DFT results

Q: What does r2SCAN ΔSCF on r2SCAN+rVV10 geometries give for a surface Ir atom (bonded to 9 Ir, and to N of the adsorbate; 0.1 Å above the adsorbate-free surface's top heavy atom; one of 3 alike) beside reacted Sn(NMe2)4 (split into C6H18N3Sn (on Ir) and C2H6N (on Ir)) on clean Ir(111) surface (θ = 0.98 nm⁻²) (remark: its lab check passed, but had no case like this; other products may be lower)?
A: The Ir 4f7/2 core-level binding energy relative to E$_{F}$ (calibrated against one experimental peak) is 60.67 eV, the binding energy offset of the iridium 4f7/2 photoemission peak from the substrate's own peak is -0.14 eV, the Ir 4f7/2 BE shift from the substrate line (initial-state part only) is -0.24 eV and the core-hole screening contribution to the Ir 4f7/2 BE shift relative to the substrate signal is 0.10 eV.